With WC, we obtain for Mg2GeTe4 [I-42m, No. 121] (at the lattice parameters of Mg2SiTe4) (remark: doubtful: the differences between the cells may be largely numerical noise or rounding) an isotropic shear modulus μ (Hill approximation) of 6.62 GPa, an E_Hill of 18.19 GPa, a c11 of 43.53 GPa, a c12 of 13.17 GPa, a c13 of 24.18 GPa and a c33 of 22.89 GPa.
With r2SCAN, we obtain for Cd3CaO4 [Cmmm, No. 65] an isotropic shear modulus μ (Hill approximation) of 57.68 GPa, an E_Hill of 152.1 GPa, a Poisson's ratio (Voigt–Reuss–Hill average) of 0.318, a polycrystalline longitudinal elastic wave velocity vl of 5.609 km/s and an isotropic aggregate VS of 2.896 km/s.
Calculations on Zr3Rh3Al2Ga [Amm2, No. 38] with MACE-MPA-0 (machine-learned potential) yield an isotropic shear modulus μ (Hill approximation) of 35.16 GPa, an E_Hill of 97.33 GPa, a Poisson's ratio (Voigt–Reuss–Hill average) of 0.384, a polycrystalline longitudinal elastic wave velocity vl of 4.981 km/s, an isotropic aggregate VS of 2.160 km/s and an elastic-constant Debye temperature TD of 280.9 K.
Calculations on Si3P4 [P-43m, No. 215] (at the lattice parameters of Si3As4) with PET-OMat-S (machine-learned potential) yield an isotropic shear modulus μ (Hill approximation) of 37.39 GPa, an E_Hill of 82.73 GPa, a c11 of 73.09 GPa, a c12 of 15.99 GPa, a c44 of 44.79 GPa and a Poisson's ratio (Voigt–Reuss–Hill average) of 0.106.
Calculations on BeCuGaS3 [Cc] with MACE-MPA-0+D3(BJ) (machine-learned potential) yield an isotropic shear modulus μ (Hill approximation) of 38.32 GPa, an E_Hill of 99.99 GPa, a Poisson's ratio (Voigt–Reuss–Hill average) of 0.305, a polycrystalline longitudinal elastic wave velocity vl of 5.886 km/s, an isotropic aggregate VS of 3.120 km/s and an elastic-constant Debye temperature TD of 405.6 K.
Calculations on NbPt2Co [P4/mmm, No. 123] with SevenNet-0 (machine-learned potential) yield an isotropic shear modulus μ (Hill approximation) of 69.23 GPa, an E_Hill of 190.3 GPa, a c11 of 301.5 GPa, a c12 of 197.1 GPa, a c13 of 231.4 GPa and a c33 of 394.8 GPa.
With PET-OMAD-S (machine-learned potential), we obtain for Sn3Te [I-4, No. 82] an isotropic shear modulus μ (Hill approximation) of 7.05 GPa, an E_Hill of 20.07 GPa, a c11 of 59.16 GPa, a c12 of 43.47 GPa, a c13 of 33.11 GPa and a c33 of 58.65 GPa.
Calculations on Mn3FeCo4 [Pmmm, No. 47] with MEAM (force field) yield an isotropic shear modulus μ (Hill approximation) of 44.39 GPa, an E_Hill of 123.4 GPa, a Poisson's ratio (Voigt–Reuss–Hill average) of 0.390, a polycrystalline longitudinal elastic wave velocity vl of 5.446 km/s, an isotropic aggregate VS of 2.316 km/s and an elastic-constant Debye temperature TD of 345.9 K.